Formula & Case & Method & Remark & C_Q (e²qQ/h) of ¹¹⁵In [MHz] \\
\hline
low-density a-InGaZnO$_4$ (ρ = 5.53 g/cm³) & In atom (bonded to 5 O; 3.28 Å from the defect) at an O vacancy holding two H (charge 0; as two H on metals; the missing O was bonded to 3 In and 1 Ga; nearest metals Ga at 1.9 Å, In at 2.3 Å, In at 2.4 Å, In at 2.8 Å and In at 3.6 Å) & LAK on r2SCAN geometries & such values missed their lab check, which had only other elements; a learned potential made the glass; includes a lasting rearrangement of the glass & 167 \\